crystal	symmetry	system	method	remark	result
Ir6 Ti5 Zn1	Immm, no. 71	(001) surface plane, 12.3 Å thin film	HSE	doubtful: it includes the strain energy of another functional's geometry	surface energy 2.72 J/m²
Mo1 S1 Se3 W1	P21/m, no. 11	two-dimensional structure, thickness of 2 layers	PET-OMat-S+D3(BJ) (machine-learned potential)	-	cleavage energy 0.57 J/m²
As2 Hf1 Mg1	R-3m, no. 166	(11-20) surface plane, 7.6 Å thin film	MS1	-	ionization energy 4.53 eV
Cs1 Rh1 S2	C2/m, no. 12	-	PBEsol+DMFT	-	largest lasting moment of a d shell in the paramagnet 0.031 μB; largest instantaneous moment of a d shell 1.169 μB
Cu3 Mg1 Zn9	P-1, no. 2	neutral V(Cu) (next to 2 Cu and 8 Zn), 26-atom simulation cell, with respect to the elemental phases	LDA	doubtful: it includes the strain energy of another functional's geometry	formation energy 1.52 eV
SrCaPd4In2	P-6m2	neutral Pd vacancy (11-fold site), 32-atom cell	r²SCAN	-	density of states within about 0.4 eV of the Fermi level 0.448 states/eV per atom
Sn3Ge3Si2	Pmm2	Mn substituting for Si (next to 2 Ge and 2 Sn), 1 in 8	LDA	doubtful: the moment doesn't fit the electron count, so bands are partly filled on this k-mesh	net spin moment of the cell 3.602 μB; largest spin moment on one atom 4.092 μB
Ca3Cu3Zn8	C2/m	Mg substituting for Zn (5-fold site), 1 in 16	HSE	-	density of states within about 0.4 eV of the Fermi level 0.364 states/eV per atom